First-principles data

crystal, space group, system, theory, remark, result
Hf2Ta3Pt, "R-3m, #166", -, PET-OMAD-S (machine-learned potential), without LO-TO splitting, top optical phonon 239 cm-1
CaAlSbO, "P63mc, #186", -, PBEsol, -, bulk modulus 57 GPa
ZrNb2N3, R32, -, WC, -, density of states within about 0.4 eV of the Fermi level 0.340 states/eV per atom
Ca2HgNAs, "P4/mmm, #123", -, LDA (VWN), -, density of states within about 0.2 eV of the Fermi level 0.244 states/eV per atom
V2CuC, "R3m, #160", constrained to the V2RhC lattice, r2SCAN, -, phonon-limited resistivity at 300 K 61.9 μΩ cm
Au4Ag3, I4/mmm, -, HISS, -, computed band gap 0.00 eV
ZnCd3Sb4P4, P1, -, HSE06, doubtful: it includes the strain energy of another functional's geometry, energy of mixing from CdSbP and ZnSbP in the C2 structure -0.672 meV/atom
Si3C, "Imm2, #44", biaxially strained by -4.5% in the (001) plane, HSE06, -, computed band gap 0.00 eV